C8H10CuN6S2 [P-1, triclinic]
functional: r2SCAN+rVV10
V/N: 10.7 A^3/atom

Sc12Co6Ag intermetallic [Im-3, cubic]
functional: DFT-r2SCAN
zz component of the Sc electric-field-gradient tensor in its principal axis system: -2.00 ×10²¹ V/m²
(Vxx − Vyy)/Vzz at the Sc site: 0.50
Sc quadrupolar coupling magnitude: 10.6 MHz
position of the highest-frequency peak in the scandium NQR spectrum: 2.22 MHz
zz component of the Co electric-field-gradient tensor in its principal axis system: 5.02 ×10²¹ V/m²
(Vxx − Vyy)/Vzz at the Co site: 0.56

francium uranium fluoride FrUF6 [R-3, rhombohedral]
functional: r2SCAN+U
splitting between the lowest CB and the next like-spin CB: 0.00 eV
E_CBM(opposite spin) − E_CBM: 0.05 eV
hole density-of-states effective mass: 33 m_0
effective density of states for holes at T = 300 K: 4.8e+21 cm^-3
valence-band separation Ev1 − Ev2 within the VBM spin channel: 2.16 eV
absolute energy difference between the majority- and minority-spin VBMs: 2.10 eV

radium cerium europium oxide RaCe2EuO6 [Pmc2_1, orthorhombic]
functional: DFT-r2SCAN
Ra 6d partial density of states at the Fermi level per eV per Ra atom: 0.022
Ce 5d partial density of states at the Fermi level per eV per Ce atom: 0.014
Ce 4f partial density of states at the Fermi level per eV per Ce atom: 3.56
Eu 5d partial density of states at the Fermi level per eV per Eu atom: 0.036
Eu 4f partial density of states at the Fermi level per eV per Eu atom: 3.63
O 2p partial density of states at the Fermi level per eV per O atom: 0.009

Mg2GaVN4 [Pmn21]
functional: DFT-r2SCAN
a-axis hole mass mh,a: 1.5 m_0
c-axis hole effective mass: 1.5 m_0
b-axis hole effective mass: 2.3 m_0

Y3Sc7Ni4 intermetallic [C2/m, monoclinic]
functional: DFT-r2SCAN
minimum scandium–nickel bond distance d_min: 2.52 Å
minimum yttrium–nickel bond distance d_min: 3.00 Å

potassium sodium gold arsenide KNa3Au2As2 [Pm, monoclinic]
functional: DFT-r2SCAN
average partial charge on potassium by Bader partitioning: 0.73 e
average partial charge on sodium by Bader partitioning: 0.83 e
average partial charge on gold by Bader partitioning: -0.58 e
average partial charge on arsenic by Bader partitioning: -1.03 e

Co2Ir3Pt2 [Cmmm], 193Ir Mössbauer spectrum
functional: DFT-r2SCAN
site-averaged isomer shift δIS (rel. to Ir metal): 0.27 mm/s

copper silicide Cu2Si [Immm, orthorhombic]
functional: DFT-r2SCAN
mean Bader basin volume V_Bader of Cu: 11.2 Å3
mean Bader basin volume V_Bader of Si: 13.4 Å3

Sn3GeTe4 [P4/mmm, tetragonal]
functional: r2SCAN+rVV10
zz component of the Ge electric-field-gradient tensor in its principal axis system: -1.88 ×10²¹ V/m²
(Vxx − Vyy)/Vzz at the Ge site: 0.00
Ge quadrupolar coupling magnitude: 8.90 MHz
position of the highest-frequency peak in the germanium NQR spectrum: 1.48 MHz

lanthanum yttrium manganese silicide LaYMn4Si4 [P4/mmm, tetragonal]
functional: DFT-r2SCAN
magnetic moment per atom: 0.00 μ_B/atom

AgZnAlF6 [P-31c]
functional: DFT-r2SCAN
effective mass of electrons: 0.55 m_0

lanthanum manganese nickel germanide LaMnNiGe2 [I-4m2, tetragonal]
functional: DFT-r2SCAN
zz component of the Ge electric-field-gradient tensor in its principal axis system: 10.2 ×10²¹ V/m²
(Vxx − Vyy)/Vzz at the Ge site: 0.59
Ge quadrupolar coupling magnitude: 48.3 MHz
position of the highest-frequency peak in the germanium NQR spectrum: 7.82 MHz

scandium nickel phosphide ScNiP [Pnma, orthorhombic]
functional: DFT-r2SCAN
remark: metallic, and in good metals electrons carry most of the heat
bulk-to-shear modulus ratio: 1.62
longitudinal elastic wave velocity (vl): 7.31 km s⁻¹
speed of sound (transverse waves): 4.25 km s⁻¹
average sound speed v_avg: 4.72 km s⁻¹
ΘD: 585 K
minimal lattice thermal conductivity (k_min): 1.5 W/(m K)

rubidium erbium yttrium selenide Rb3ErY2Se6 [C2/m, monoclinic]
functional: DFT-HSE06
remark: 4f levels left out
computed minimum direct energy gap: 3.28 eV

bismuth indium sulfide Bi3In3S8 [R-3m, rhombohedral]
functional: r2SCAN+rVV10
density of states at the Fermi level: 0.22 per eV per atom

BaAg9In2 intermetallic [R-3m, rhombohedral]
functional: DFT-r2SCAN
density of states at the Fermi level: 0.35 per eV per atom

sodium neptunium chloride NaNpCl6 [C2/m, monoclinic]
functional: r2SCAN+rVV10
Np spin moment magnitude (with SOC): 1.98 Bohr magnetons
net spin moment with SOC: 1.89 μB per formula unit

barium rhodium oxide Ba4Rh3O10 [P2_1/c, monoclinic]
functional: DFT-r2SCAN
stiffness coefficient c46: 3.7 GPa

Ag5Cu3HP4O16 [C2/c, monoclinic]
functional: DFT-r2SCAN
magnetic moment per atom: 0.03 μ_B/atom

Cu2Au7 intermetallic [P-62m, hexagonal]
functional: DFT-r2SCAN
mean Bader basin volume V_Bader of Cu: 11.8 Å3
mean Bader basin volume V_Bader of Au: 17.7 Å3

Zn2GaAl4 intermetallic [R-3m, rhombohedral]
functional: DFT-r2SCAN
zz component of the Zn electric-field-gradient tensor in its principal axis system: -1.64 ×10²¹ V/m²
(Vxx − Vyy)/Vzz at the Zn site: 0.00
Zn quadrupolar coupling magnitude: 4.84 MHz
position of the highest-frequency peak in the zinc NQR spectrum: 1.45 MHz
zz component of the Ga electric-field-gradient tensor in its principal axis system: -2.09 ×10²¹ V/m²
(Vxx − Vyy)/Vzz at the Ga site: 0.00

C11H21NO4 [P21]
functional: r2SCAN+rVV10
2p orbital population per N atom (occupied states): 3.4
VBM-referenced center of mass of the occupied N 2p partial DOS: -4.56 eV

Rb2MgI2Cl2 [I4/mmm, tetragonal]
functional: DFT-HSE06
computed band gap: 4.65 eV